[DFT (r2SCAN)] Li2SnSeS2 [#36]: shear modulus = 14.7 GPa, Young's modulus = 38 GPa
[DFT (r2SCAN)] rhombohedral NiSe: shear modulus = 52 GPa, Young's modulus = 126 GPa